Computed values

Nb6PtGa(100) [I4/mmm, tetragonal] (slab thickness = 4.8 Å) was studied in DFT (PBEsol), where its DOS within ~0.2 eV of E_F equals 1.164 states/eV per atom.